Calculations on Sb [Pm3̄m] with DFT (LDA) (remark: doubtful) yield a density of states within about 0.2 eV of the Fermi level of 0.467 states/eV per atom.

Calculations on C2 Cd1 Sn1 Ti4 [P6̄m2] with DFT-PBE yield a density of states within about 0.2 eV of the Fermi level of 0.391 states/eV per atom.

With DFT-PBEsol, we obtain for C1 Ge1 Mo1 Sn1 [Pmm2] a density of states within about 0.2 eV of the Fermi level of 0.495 states/eV per atom and a mean Fermi velocity of 4.526 10⁵ m/s.

Calculations on Mo1 N3 Ti2 [Immm] (at p = 12 GPa) with SCAN yield a density of states within about 0.2 eV of the Fermi level of 0.399 states/eV per atom.

With rSCAN, we obtain for Mo1 Se4 Sn1 [P3m1] a density of states within about 0.2 eV of the Fermi level of 0.245 states/eV per atom.

With SCAN, we obtain for C5 Nb1 Ta2 W2 [R3̄m] (remark: doubtful) a density of states within about 0.2 eV of the Fermi level of 0.307 states/eV per atom.

Calculations on Mo1 N1 Sb1 [P4/nmm] with DFT-PBE yield a density of states within about 0.2 eV of the Fermi level of 0.326 states/eV per atom.

Calculations on La1 Sn1 Zn1 [Ima2] (uniaxial [010] strain of +1.6%, laterally clamped) with revPBE yield a density of states within about 0.2 eV of the Fermi level of 0.557 states/eV per atom.